Simulation summary

MgCa2F6 (P-31m), +3% uniaxial strain along [0001], other dimensions held by PBEsol -> energy relative to the unstrained cell 3.027 meV/atom, uniaxial stress, positive in tension 2.380 GPa
ordered PbSe0.8Te0.2 (No. 166), -2% biaxial strain in the (0001) plane by GFN1-xTB (tight binding) -> energy relative to the unstrained cell 5.734 meV/atom, mean in-plane stress, positive in tension -1.696 GPa
Hf4PtPd (No. 123), +2.4% uniaxial strain along [001], other dimensions held by HSE06 (remark: doubtful) -> energy relative to the unstrained cell 5.867 meV/atom
B2PAs (No. 122), -3% uniaxial strain along [110] by GFN1-xTB (tight binding) -> energy relative to the unstrained cell 12.03 meV/atom, uniaxial stress, positive in tension -10.54 GPa
InGa3P3Sb (No. 160), +0.5% biaxial strain in the (0001) plane by r2SCAN+SOC -> energy relative to the unstrained cell 0.570 meV/atom, mean in-plane stress, positive in tension 0.764 GPa
Y2Se3 (No. 12), +3% biaxial strain in the (001) plane, other dimensions held by PET-OMat-S (machine-learned potential) -> energy relative to the unstrained cell 15.34 meV/atom, mean in-plane stress, positive in tension 2.618 GPa
chalcopyrite CuAlS2 (No. 122), -3% biaxial strain in the (110) plane by PBEsol -> energy relative to the unstrained cell 16.25 meV/atom, mean in-plane stress, positive in tension -4.839 GPa
Mg5SeTe4 (I-4m2), -1% biaxial strain in the (001) plane by PET-OMAD-S (machine-learned potential) -> energy relative to the unstrained cell 0.668 meV/atom, mean in-plane stress, positive in tension -0.344 GPa
2H-AgAlO2, +3% uniaxial strain along [0001], other dimensions held by LDA -> energy relative to the unstrained cell 15.29 meV/atom, uniaxial stress, positive in tension 14.57 GPa
CdMgSSe (No. 160), +1.5% biaxial strain in the (0001) plane by PET-OMat-S+D3(BJ) (machine-learned potential) -> energy relative to the unstrained cell 3.135 meV/atom, mean in-plane stress, positive in tension 1.314 GPa
BaSeBr (Immm), -4.5% uniaxial strain along [010], other dimensions held by r²SCAN -> energy relative to the unstrained cell 8.715 meV/atom, uniaxial stress, positive in tension -1.770 GPa
HfTaNbC2 (Imm2), +1% biaxial strain in the (001) plane by MACE-MPA-0 (machine-learned potential) -> energy relative to the unstrained cell 3.706 meV/atom, mean in-plane stress, positive in tension 4.234 GPa
orthorhombic CsPbBr3 (Pnma), -0.8% uniaxial strain along [001] by PET-OMat-S (machine-learned potential) -> energy relative to the unstrained cell 0.089 meV/atom, uniaxial stress, positive in tension -0.088 GPa
YSc2InN4 (Pmm2), -1% biaxial strain in the (010) plane by PBEsol -> energy relative to the unstrained cell 3.218 meV/atom, mean in-plane stress, positive in tension -4.099 GPa
CaBi2O6 (No. 162), +0.5% biaxial strain in the (0001) plane by r²SCAN -> energy relative to the unstrained cell 0.548 meV/atom, mean in-plane stress, positive in tension 1.189 GPa
SiSSe (No. 46), -1% biaxial strain in the (010) plane by rVV10 (remark: doubtful: it relaxed to a cell whose proportions differ from the given one's by over 8%) -> energy relative to the unstrained cell 0.828 meV/atom, mean in-plane stress, positive in tension -0.500 GPa
PbBiO2F (P21/m), +1.5% uniaxial strain along [001], other dimensions held by PBEsol -> energy relative to the unstrained cell 0.918 meV/atom, uniaxial stress, positive in tension 1.018 GPa
CsKRb2Li4Te4 (I4mm), -1.5% biaxial strain in the (001) plane by PET-OMat-S (machine-learned potential) -> energy relative to the unstrained cell 1.533 meV/atom, mean in-plane stress, positive in tension -0.496 GPa
MgSnN2 (I-42d), -1% uniaxial strain along [100] by PBEsol -> energy relative to the unstrained cell 0.394 meV/atom, uniaxial stress, positive in tension -0.808 GPa
Pb3O4 (No. 55), +3% uniaxial strain along [010] by r²SCAN -> energy relative to the unstrained cell 4.003 meV/atom, uniaxial stress, positive in tension 2.418 GPa
ScGeSbTe4 (R3m), +3% biaxial strain in the (0001) plane, other dimensions held by r2SCAN+rVV10 -> energy relative to the unstrained cell 15.30 meV/atom, mean in-plane stress, positive in tension 2.591 GPa
zinc-blende GaN (F-43m), +3% biaxial strain in the (110) plane by LAK -> energy relative to the unstrained cell 25.14 meV/atom, mean in-plane stress, positive in tension 11.61 GPa
cinnabar-type HgSe (No. 154), -1.5% biaxial strain in the (11-20) plane by r2SCAN+D3(BJ)-ATM -> energy relative to the unstrained cell 1.900 meV/atom, mean in-plane stress, positive in tension -0.786 GPa
Sn3GeS2Se6 (No. 156), +1.2% uniaxial strain along [1-100] by r2SCAN+D3(BJ) -> energy relative to the unstrained cell 1.152 meV/atom, uniaxial stress, positive in tension 1.246 GPa
Ta2NbCN2 (Pm), +1.5% shear strain between [100] and [010] by PET-OMat-S (machine-learned potential) -> energy relative to the unstrained cell 1.240 meV/atom, shear stress 2.254 GPa
GePb2Si2C4Sn (No. 1), +1% uniaxial strain along [001] by r²SCAN -> energy relative to the unstrained cell 1.088 meV/atom, uniaxial stress, positive in tension 2.147 GPa
α′-Ag3In (No. 221), +1% uniaxial strain along [111], other dimensions held by LAK (remark: doubtful: the k-mesh, or the interpolation on it, may be too coarse) -> energy relative to the unstrained cell 1.790 meV/atom, uniaxial stress, positive in tension 0.879 GPa
LiSc2TaO6 (No. 146), +0.75% biaxial strain in the (0001) plane by r2SCAN+D3(BJ) -> energy relative to the unstrained cell 1.311 meV/atom, mean in-plane stress, positive in tension 2.444 GPa
Rb2PtSe2 (Immm), +2.4% biaxial strain in the (100) plane by PBEsol -> energy relative to the unstrained cell 5.410 meV/atom, mean in-plane stress, positive in tension 1.211 GPa
Na2PbGeSe4 (No. 8), +2.25% biaxial strain in the (010) plane by r2SCAN+rVV10+SOC -> energy relative to the unstrained cell 1.947 meV/atom, mean in-plane stress, positive in tension 0.557 GPa
ordered MgSe0.75Te0.25 (No. 8), -1% uniaxial strain along [010] by r²SCAN -> energy relative to the unstrained cell 0.404 meV/atom, uniaxial stress, positive in tension -0.464 GPa
MoO3 (No. 173), +2.4% biaxial strain in the (10-10) plane by r2SCAN+SOC -> energy relative to the unstrained cell 7.785 meV/atom, mean in-plane stress, positive in tension 4.058 GPa